With transition-state theory on optB88-vdW//r2SCAN+rVV10 (no better than guessing on published processes), we obtain for the initial uptake of HfCl4 with no inhibitor on bare Cu(111) versus dried amorphous SiO2, with strained, exposed Si and 1.4 free OH per nm² (precursor pressure of 10 Pa) (remark: r2SCAN+rVV10 missed its lab check on sticking probabilities; first steps on ideal surfaces, not a film's selectivity; one patch of a glass that a learned potential made; the limits are for a further step that takes 1 s or no time; the slab has a lower form; this approach missed its lab check on selectivity; uptake on dried SiO2 may be too high) a lower limit of log10 of the uptake rate on Cu(111) over that on dried SiO2 (150 °C) of -8.1, a lower limit of log10 of the uptake rate on Cu(111) over that on dried SiO2 (250 °C) of -9.6, a lower limit of log10 of the uptake rate on Cu(111) over that on dried SiO2 (350 °C) of -10.6, a upper limit of log10 of the uptake rate on Cu(111) over that on dried SiO2 (150 °C) of 0.0, a upper limit of log10 of the uptake rate on Cu(111) over that on dried SiO2 (250 °C) of 0.0 and a upper limit of log10 of the uptake rate on Cu(111) over that on dried SiO2 (350 °C) of 0.0.